First-principles data

sodium beryllium hydride (NaBeH3) (Cmcm, #63) by r²SCAN → calculated density 0.82 g/cm³, energy relative to competing phases 83 meV atom⁻¹, E_coh 2.56 eV/atom
ThTe (P-6m2) by r²SCAN → calculated density 9.35 g/cm³, energy relative to competing phases -53 meV atom⁻¹, E_coh 5.34 eV/atom, DOS at the Fermi level 0.31 per eV per atom [measured: ThTe (CsCl type, Pm-3m): density 10.61 g/cm³ (X-ray density)]
BrCdHO (P3m1, #156) by r2SCAN+rVV10 → calculated density 5.44 g/cm³, energy relative to competing phases 0 meV atom⁻¹, E_coh 3.15 eV/atom
NaCa4Ta3S12 (I-42d) by r²SCAN → calculated density 3.43 g/cm³, energy relative to competing phases 68 meV atom⁻¹, E_coh 5.03 eV/atom